Calculated properties

C₁₄H₁₀P₂ (P2₁/c) by mBEEF (remark: doubtful: it includes the strain energy of another functional's geometry) -> formation energy 0.01 eV per atom
PAs3Te6 (P21/m) by optPBE-vdW (remark: doubtful: it includes the strain energy of another functional's geometry) -> formation energy 0.07 eV per atom
Np₃Tl (Pm-3m) by DFT-LDA (remark: doubtful) -> formation energy 0.98 eV per atom
Al₅NPAs₃ (Imm2) by HSE06 hybrid DFT -> formation energy -0.62 eV per atom
Sn₂VSe₄Te₂ (P3m1) by DFT-LDA (remark: doubtful: it includes the strain energy of another functional's geometry) -> formation energy -0.15 eV per atom
ordered Al₀.₅Ga₀.₅N (P3m1) by DFT-LDA -> formation energy -1.19 eV per atom
Al₂Ge₃ (Fmmm) by optB86b-vdW -> formation energy 0.16 eV per atom
As₂PTe₃ (P-3m1) by MS0 (remark: doubtful: it includes the strain energy of another functional's geometry) -> formation energy 0.11 eV per atom
Ir2P3N (P21) by DFT (PBEsol) -> formation energy -0.39 eV per atom
Al₇PAs₆ (R3m) by r2SCAN meta-GGA -> formation energy -0.64 eV per atom
SrAuSn3 (I4mm) by PET-OMat-S (machine-learned potential) -> formation energy -0.43 eV per atom
TaRuCu4 (F-43m) by RPA@PBEsol (remark: doubtful: it includes the strain energy of another functional's geometry) -> formation energy -0.02 eV per atom